- Ta3NbV2N6 [P3]: AM05 (remark: doubtful: it includes the strain energy of another functional's geometry) energy of mixing ΔE_mix (reference states: TaNbN2 and TaVN2, both in space group P31m) 5.862 meV per atom